crystal & symmetry & functional & remark & highest optical phonon frequency at Γ [cm-1] & expt. \\
\hline
anatase-type ZrO2 & I41/amd & DFT (PBEsol) & without LO-TO splitting & 616 & ZrO2 (monoclinic, P21/c): highest zone-centre phonon = 757 cm⁻¹ (highest Raman-active mode, Raman spectroscopy) \\